cubic cobalt disilicide in No. 225, Sn atom occupying a Si lattice site
functional: r2SCAN + defect scattering theory
remark: not checked against measurements
dρ_0/dc (c → 0): 1.29 μΩ cm per at.%

orthorhombic titanium disilicide in No. 70, Ir atom occupying a Si lattice site, lattice parameters ordered a < b < c
functional: LAK + defect scattering theory
remark: not checked against measurements
direction-averaged residual resistivity per atomic percent in the dilute limit: 36.3 μΩ cm per at.%